crystal & case & functional & remark & oxygen-17 quadrupolar coupling C_Q [MHz] \\
\hline
amorphous form of InGaZnO$_4$ & O atom (bonded to 2 In, 1 Ga and 1 Zn; 3.74 Å from the defect) at interstitial H (charge +1; as a hydroxyl; nearest metals In at 2.5 Å, In at 2.7 Å, In at 2.7 Å, Ga at 2.7 Å and Ga at 2.8 Å) & LAK on r2SCAN geometries & such values missed their lab check; a learned potential made the glass & 1.77 \\